Calculated properties

OH-terminated α-cristobalite SiO2(101) with 4.9 single Si-OH groups per nm², band of the bend of OH bonded to Al and Si (one mode per cell) at the reacting site before the step Al-O-H* + HfCl4 → Al-O-HfCl3* + HCl (earlier: AlMe3 monomer binds at O-H and loses Me as CH4, then H2O replaces the grafted group's Me with OH, releasing CH4 (twice)), 1.6 nm² supercell; GGA-PBEsol (remark: such values missed their lab check in r2SCAN+rVV10); harmonic vibrational wavenumber ν̃: 1165 cm-1